Calculated properties

[vdW-DF-C09] HfTiVS₆ in P3m1, trigonal, on the lattice of HfTiVSe6: density of electronic states g(E) within roughly 0.2 eV on either side of the Fermi level = 0.341 states/eV per atom, spin polarisation of the electronic states near the Fermi level = 83.98 %, maximum site-projected spin moment = 1.169 μ_B
[HISS] sulfur (S) in Pm-3m, cubic: density of electronic states g(E) within roughly 0.2 eV on either side of the Fermi level = 0.359 states/eV per atom
[r²SCAN] ScNbZr₆ in P-6m2, hexagonal: density of electronic states g(E) within roughly 0.2 eV on either side of the Fermi level = 0.911 states/eV per atom
[r²SCAN] Ti₅RuFe₄ in P4/mmm, tetragonal, +0.8% uniaxial strain along [110]: density of electronic states g(E) within roughly 0.2 eV on either side of the Fermi level = 0.202 states/eV per atom, strain energy = 0.564 meV/atom, σ (uniaxial, tension positive) = 2.169 GPa
[HISS] plutonium (Pu) in Fddd, orthorhombic, +2.4% biaxial strain in the (010) plane (remark: doubtful: it relaxed to a cell whose proportions differ from the given one's by over 8%): density of electronic states g(E) within roughly 0.2 eV on either side of the Fermi level = 0.370 states/eV per atom, mean Fermi velocity ⟨v_F⟩ = 3.306 10⁵ m/s, strain energy = 34.39 meV/atom, mean biaxial stress (tension positive) = 13.17 GPa
[mBEEF] L12 Pt₃Ga, +4.5% shear strain between [110] and [001]: density of electronic states g(E) within roughly 0.2 eV on either side of the Fermi level = 0.543 states/eV per atom, mean Fermi velocity ⟨v_F⟩ = 3.751 10⁵ m/s, strain energy = 11.37 meV/atom, tangential stress = 5.791 GPa
[r²SCAN+D3(BJ)] VTiMoS6 in P3m1 (remark: doubtful: the average over energy may be far from the value at the Fermi level itself, and can even change the other way): density of electronic states g(E) within roughly 0.2 eV on either side of the Fermi level = 0.254 states/eV per atom
[PBEsol] SrRh2SiGe in P4/nmm (remark: doubtful): density of electronic states g(E) within roughly 0.2 eV on either side of the Fermi level = 0.540 states/eV per atom
[rev-vdW-DF2] HfMoVTe₆ in P3m1, trigonal: density of electronic states g(E) within roughly 0.2 eV on either side of the Fermi level = 0.583 states/eV per atom, spin polarisation of the electronic states near the Fermi level = 36.42 %, maximum site-projected spin moment = 1.311 μ_B
[PBEsol] PtCo₂GeSi₂ in Amm2, orthorhombic: density of electronic states g(E) within roughly 0.2 eV on either side of the Fermi level = 0.532 states/eV per atom
[OFR2] Hf2C in P-3m1: density of electronic states g(E) within roughly 0.2 eV on either side of the Fermi level = 0.656 states/eV per atom, mean Fermi velocity ⟨v_F⟩ = 3.447 10⁵ m/s
[PBEsol] ordered Zr₂Te₂.₅S₀.₅ in C2/m, monoclinic, +3% biaxial strain in the (010) plane: density of electronic states g(E) within roughly 0.2 eV on either side of the Fermi level = 0.372 states/eV per atom, strain energy = 16.71 meV/atom, mean biaxial stress (tension positive) = 3.253 GPa